Calculated properties

r2SCAN meta-GGA gives AgCu4F7 (Imm2) an elastic constant C11 of 165 GPa, an elastic constant C12 of 51.3 GPa, an elastic constant C13 of 52.7 GPa, an elastic constant C22 of 105 GPa, an elastic constant C23 of 25.9 GPa and an elastic constant C33 of 62.6 GPa.
r2SCAN meta-GGA gives brannerite-type zinc metavanadate (No. 12) an elastic constant C11 of 138 GPa, an elastic constant C12 of 83.1 GPa, an elastic constant C13 of 30.1 GPa, an elastic constant C22 of 231 GPa, an elastic constant C23 of 79.4 GPa and an elastic constant C33 of 86.7 GPa.
r2SCAN meta-GGA predicts that Co2Rh (C2/m) has an elastic constant C44 of 135 GPa, an elastic constant C55 of 89.4 GPa, an elastic constant C66 of 127 GPa, an elastic constant C15 of -38.8 GPa, an elastic constant C25 of 20.7 GPa and an elastic constant C35 of 33.2 GPa.
r2SCAN meta-GGA gives hexagonal PdCo₃ (No. 187) an elastic constant C11 of 326 GPa, an elastic constant C12 of 152 GPa, an elastic constant C13 of 136 GPa, an elastic constant C33 of 360 GPa and an elastic constant C44 of 76.4 GPa.